DFT results

Zn_In near the a-HfO2/a-In2O3 interface, at a depth of 3.1 Å in amorphous In2O3 from interface 1 / r2SCAN (remark: one site in one model; the glass itself may hold the carrier; includes a wider rearrangement of the stack; involves a charge at which the stack's own anions bond to each other; the same calculation in HSE06 missed its lab check) / ε(+2/+1) − E_VBM, a-In2O3 0.09 eV / ε(+1/-1) − E_VBM, a-In2O3 0.71 eV